Calculated properties

Ag in Fm-3m, freestanding (111) thin film (t = 0.71 nm), 3 layers of atoms, upper face decorated with ordered fluorine adatoms (6.9 nm⁻²), J ∥ [10-1], T = 300 K, decomposed by projected weight in spheres around the atoms by r²SCAN => ballistic conductance projected onto the F adsorbate, normalized to the total 5.3 %, layer-resolved ballistic conductance fraction (layer 1 from the top) 25.7 %, layer-resolved ballistic conductance fraction (layer 2 from the top) 34.2 %, layer-resolved ballistic conductance fraction (layer 3 from the top) 34.8 %
IrSi in Pnma, unsupported nanowire of diameter 0.86 nm with its axis along [001], made, wire stoichiometry Ir13Si13, 26-atom 1D unit cell, axial current, 300 K, resolved by projection on spheres around the atoms by r²SCAN => fraction of the ballistic conductance carried by undercoordinated atoms 86.0 %
TiSi2 in Fddd, freestanding (111) thin film (t = 1.24 nm), a<b<c axis convention, 20 atomic layers, both sides ending in Si with the cut 0.28 Å above the next Si layer, ordered layer of adsorbed F (4.4 atoms/nm²) on the top surface, evaluated at 300 K for current along [1-10], by projection on atomic spheres by r²SCAN => G_layer/G_total (ballistic, layer 12 from the top, Si) 1.3 %, G_layer/G_total (ballistic, layer 13 from the top, Si) 1.1 %, G_layer/G_total (ballistic, layer 14 from the top, Si) 1.1 %, G_layer/G_total (ballistic, layer 15 from the top, Si) 1.1 %, G_layer/G_total (ballistic, layer 16 from the top, Ti) 13.6 %, G_layer/G_total (ballistic, layer 17 from the top, Ti) 14.8 %
Pd2Si in P-62m, unsupported nanowire of diameter 0.96 nm with its axis along [2-1-10], made, wire stoichiometry Pd22Si11, 33-atom 1D unit cell, axial current, 300 K, resolved by projection on spheres around the atoms by r²SCAN (remark: partly reconstructed from the ideal cut) => fraction of the ballistic conductance carried by undercoordinated atoms 78.0 %